Simulation summary

zinc-blende SiGe in F-43m, Fe-on-Si substitution, an ordered alloy, charge -1, spin 5/2, about Td symmetry, nucleus: Si with 4 Ge at 2.39 to 2.40 Å, 7.85 Å from the atom with the most spin, mean of 12 alike; HSE06 (remark: the ground state is unsure; the isotropic part lacks core polarization); smallest-magnitude principal value of the ²⁹Si hyperfine tensor: -0.76 MHz; intermediate-magnitude principal value of the ²⁹Si hyperfine tensor: -0.80 MHz; ²⁹Si A-tensor eigenvalue of greatest magnitude: -1.46 MHz
4H-silicon carbide, B-S pair (B_Si–S_C), 4H polytype, charge 0, spin 1/2, on the hexagonal site of C and the hexagonal site of Si, about Cs symmetry, nucleus: Si with 3 C at 1.83 to 1.84 Å and 1 S at 2.23 Å, with the most spin; HSE06 (remark: the cell is far too small for this state; sensitive to the k-mesh; the isotropic part lacks core polarization); smallest-magnitude principal value of the ²⁹Si hyperfine tensor: -10.9 MHz; intermediate-magnitude principal value of the ²⁹Si hyperfine tensor: -11.1 MHz; ²⁹Si A-tensor eigenvalue of greatest magnitude: -54.9 MHz